At the BEEF-vdW on rescaled rev-vdW-DF2 geometries level, the I_Si defect 0.6 Å beneath the Co/Si-terminated (100) surface of CoSi (I displaced from the lattice site after relaxation) (remark: the same calculation in rev-vdW-DF2 missed its lab check on pure metals; the clean slab may be magnetic) shows an incorporation energy of I in place of Si (I supplied by gaseous HI minus ½ H₂, displaced atom going to crystalline Si) of 0.61 eV.

At the BEEF-vdW on rescaled rev-vdW-DF2 geometries level, Pt in place of one Si atom 0.5 Å below the Si-terminated tetragonal WSi2(112) surface (remark: the same calculation in rev-vdW-DF2 missed its lab check on pure metals) shows a substitutional energy of Pt at the Si site (μ_Pt and μ_Si from the pure solids) of -0.55 eV and a solute segregation energy (zero at the corresponding site 4.4 Å deep, negative where this site is more stable) of -2.55 eV.

According to rev-vdW-DF2, Pd in place of one Al atom in the top plane of the Al/Ni-terminated NiAl(110) surface (remark: this method missed its lab check on pure metals) has a substitutional energy of Pd at the Al site (μ_Pd and μ_Al from the pure solids) of 0.94 eV and a solute segregation energy (zero at the corresponding site 4.2 Å deep, negative where this site is more stable) of 0.15 eV.

At the r2SCAN level, Si-for-Ru substitution in amorphous Ru₇₀Ta₃₀ (unweighted average over sites) (remark: not checked against measurements; a learned potential made the glass) shows a substitutional formation energy referenced to bulk Si and bulk Ru of -1.23 eV.

At the BEEF-vdW on rescaled rev-vdW-DF2 geometries level, Mo in place of one Al atom 4.0 Å below the Al-terminated Al3Ta(110) surface (remark: the same calculation in rev-vdW-DF2 missed its lab check on pure metals) shows a substitutional energy of Mo at the Al site (μ_Mo and μ_Al from the pure solids) of 1.36 eV.

According to rev-vdW-DF2, a single C_Rh defect on a site 4.5 Å under the stepped (211) surface of Rh (C displaced from the lattice site after relaxation) (remark: this method missed its lab check on pure metals) has a substitution energy of C for Rh (C referenced to gas-phase CH₄ minus 2 H₂, Rh to solid Rh) of 3.51 eV.

At the BEEF-vdW on rescaled rev-vdW-DF2 geometries level, I in place of one Si atom 6.1 Å below the Si-terminated CoSi2(111) surface (remark: the same calculation in rev-vdW-DF2 missed its lab check on pure metals; the thin clean slab is slightly more stable with its upper planes slid) shows an incorporation energy of I in place of Si (I supplied by gaseous HI minus ½ H₂, displaced atom going to crystalline Si) of 3.62 eV.

At the RPBE on rescaled rev-vdW-DF2 geometries level, one C-for-Si substitution 3.1 Å deep in C54-type TiSi₂(111) with Si termination (indexed with a < b < c, C off-site after relaxation) (remark: the same calculation in rev-vdW-DF2 missed its lab check on pure metals; the clean surface is partly reconstructed) shows a substitution energy of C for Si (C referenced to gas-phase CH₄ minus 2 H₂, Si to solid Si) of 3.95 eV and a solute segregation energy (zero at the corresponding site 4.4 Å deep, negative where this site is more stable) of -0.25 eV.

At the RPBE on rescaled rev-vdW-DF2 geometries level, P in place of one N atom 0.8 Å below the N-terminated ε-TaN(10-11) surface (remark: the same calculation in rev-vdW-DF2 missed its lab check on pure metals) shows a substitution energy (P taken from gaseous PH3 minus 3/2 H2, N returned to gaseous NH3 minus 3/2 H2) of 0.02 eV and a solute segregation energy (zero at the corresponding site 4.8 Å deep, negative where this site is more stable) of -2.81 eV.

According to RPBE on rescaled rev-vdW-DF2 geometries, Co(0001) (FM state) with Hf on one Co site 1.9 Å deep (remark: the same calculation in rev-vdW-DF2 missed its lab check on pure metals) has a Hf-for-Co substitutional energy E_subst (reference states: pure solid Hf, pure ferromagnetic solid Co) of -0.01 eV and a solute segregation energy (zero at the corresponding site 4.0 Å deep, negative where this site is more stable) of -0.07 eV.

According to RPBE on rescaled rev-vdW-DF2 geometries, a single nickel solute atom on a substitutional site 3.1 Å below the (100) surface of tungsten (remark: the same calculation in rev-vdW-DF2 missed its lab check on pure metals) has a substitution energy E_sub (Ni from FM bulk Ni, W to bulk W) of 1.21 eV and a solute segregation energy (zero at the corresponding site 4.6 Å deep, negative where this site is more stable) of 0.08 eV.

According to RPBE on rescaled rev-vdW-DF2 geometries, substitutional B at the Ti site 4.0 Å below the Al-terminated Al₃Ti(110) surface (B displaced from the lattice site after relaxation) (remark: the same calculation in rev-vdW-DF2 missed its lab check on pure metals) has an E_form(B_Ti) with respect to BH₃(g) − 3/2 H₂(g) and solid Ti of 2.33 eV.

At the r2SCAN+rVV10 on rescaled rev-vdW-DF2 geometries level, the Br_Si defect 0.6 Å beneath the Ni-terminated (100) surface of δ-Ni₂Si (axis convention b < a < c, Br relaxes away from the substitutional site) (remark: the same calculation in rev-vdW-DF2 missed its lab check on pure metals; the clean slab may be magnetic) shows an incorporation energy of Br in place of Si (Br supplied by gaseous HBr minus ½ H₂, displaced atom going to crystalline Si) of 0.14 eV.

According to rev-vdW-DF2, Mg substituting for one Si atom at a depth of 3.0 Å in Si-terminated NiSi₂(111) (remark: this method missed its lab check on pure metals) has a substitutional energy of Mg at the Si site (μ_Mg and μ_Si from the pure solids) of -0.45 eV and a solute segregation energy (zero at the corresponding site 4.6 Å deep, negative where this site is more stable) of -0.08 eV.

According to RPBE on rescaled rev-vdW-DF2 geometries, Br in place of one Al atom 4.7 Å below the Al(111) surface (remark: the same calculation in rev-vdW-DF2 missed its lab check on pure metals) has an incorporation energy of Br in place of Al (Br supplied by gaseous HBr minus ½ H₂, displaced atom going to crystalline Al) of 2.47 eV.

At the r2SCAN+rVV10 on rescaled rev-vdW-DF2 geometries level, the Hf_Ni defect 1.7 Å beneath the Ni/Si-terminated (111) surface of NiSi (axis convention b < a < c, Hf relaxes away from the substitutional site) (remark: the same calculation in rev-vdW-DF2 missed its lab check on pure metals; a host atom moved far off its site) shows a Hf-for-Ni substitutional energy E_subst (reference states: pure solid Hf, pure ferromagnetic solid Ni) of 0.86 eV.